Simulation summary

clean W(110) vs. a-Si3N4, σ(NH2) = 4.3 nm⁻², σ(NH) = 4.3 nm⁻², initial uptake of triisobutylaluminium with no inhibitor, precursor pressure of 10 Pa
functional: transition-state theory on optB88-vdW//r2SCAN+rVV10 (no better than guessing on published processes)
remark: r2SCAN+rVV10 missed its lab check on sticking probabilities; first steps on ideal surfaces, not a film's selectivity; one patch of a glass that a learned potential made; the slab has a lower form; this approach missed its lab check on selectivity; uptake on Si3N4 is rough; uptake on W(110) may be too high
log10 of the uptake rate ratio of W(110) to Si3N4 at 150 °C: 0.0
log10 of the uptake rate ratio of W(110) to Si3N4 at 250 °C: 0.9